{"compound": "Ru adatom on Ru(1 ML)/Pt(111), pseudomorphic", "method": "transition-state theory on r2SCAN+rVV10 with PBEsol's prefactor", "remark": "not checked against measurements; the slab's magnetism may be an artefact; the added element's arrangement is assumed", "surface-diffusion hop rate per path, lowest-barrier direction, 25 °C [s⁻¹]": 6600, "surface-diffusion hop rate per path, lowest-barrier direction, 100 °C [s⁻¹]": 370000, "surface-diffusion hop rate per path, lowest-barrier direction, 250 °C [s⁻¹]": 3.7e+07, "surface-diffusion hop rate per path, lowest-barrier direction, 400 °C [s⁻¹]": 4.6e+08}
{"compound": "single tantalum adatom on copper (111) subjected to 3% in-plane biaxial compression", "method": "transition-state theory on PBEsol with r2SCAN+rVV10's prefactor", "remark": "not checked against measurements; only a scale, as the barrier is under 3 kT", "surface-diffusion hop rate per path, lowest-barrier direction, 25 °C [s⁻¹]": 3.1e+11, "surface-diffusion hop rate per path, lowest-barrier direction, 100 °C [s⁻¹]": 4.2e+11, "surface-diffusion hop rate per path, lowest-barrier direction, 250 °C [s⁻¹]": 6e+11, "surface-diffusion hop rate per path, lowest-barrier direction, 400 °C [s⁻¹]": 7.2e+11}
{"compound": "single Sb adatom on the Al(111) surface", "method": "transition-state theory on RPBE with r2SCAN+rVV10's prefactor", "remark": "the same calculation in r2SCAN+rVV10 missed its lab check on barriers", "surface-diffusion hop rate per path, lowest-barrier direction, 25 °C [s⁻¹]": 4.2e+08, "surface-diffusion hop rate per path, lowest-barrier direction, 100 °C [s⁻¹]": 2.3e+09, "surface-diffusion hop rate per path, lowest-barrier direction, 250 °C [s⁻¹]": 1.6e+10, "surface-diffusion hop rate per path, lowest-barrier direction, 400 °C [s⁻¹]": 4.8e+10}
{"compound": "single Re adatom on the Ta(110) surface", "method": "transition-state theory on PBEsol with r2SCAN+rVV10's prefactor", "remark": "the same calculation in r2SCAN+rVV10 missed its lab check on barriers", "surface-diffusion hop rate per path, lowest-barrier direction, 25 °C [s⁻¹]": 0.0024, "surface-diffusion hop rate per path, lowest-barrier direction, 100 °C [s⁻¹]": 2.4, "surface-diffusion hop rate per path, lowest-barrier direction, 250 °C [s⁻¹]": 6200, "surface-diffusion hop rate per path, lowest-barrier direction, 400 °C [s⁻¹]": 490000}
{"compound": "isolated Co adatom on Ir(111) covered with 0.25 ML of Cl", "method": "transition-state theory on PBEsol", "remark": "not checked against measurements; a lower route may have been missed; it has partly or wholly broken a bond of the surface; the added element's arrangement is assumed; the prefactor is assumed, and may be tenfold off", "surface-diffusion hop rate per path, lowest-barrier direction, 25 °C [s⁻¹]": 2600, "surface-diffusion hop rate per path, lowest-barrier direction, 100 °C [s⁻¹]": 250000, "surface-diffusion hop rate per path, lowest-barrier direction, 250 °C [s⁻¹]": 4.9e+07, "surface-diffusion hop rate per path, lowest-barrier direction, 400 °C [s⁻¹]": 9.8e+08}
{"compound": "a single Au adatom on Ru(0001) under 1.5% of biaxial compression", "method": "transition-state theory on PBEsol with r2SCAN+rVV10's prefactor", "remark": "not checked against measurements", "surface-diffusion hop rate per path, lowest-barrier direction, 25 °C [s⁻¹]": 1.5e+10, "surface-diffusion hop rate per path, lowest-barrier direction, 100 °C [s⁻¹]": 3.5e+10}